We ran r²SCAN+rVV10 on Ca2CdN2 (I4/mmm) and found that its modulus of volume elasticity is 86 GPa, its shear elastic modulus is 48 GPa and its elastic modulus (E) is 121 GPa.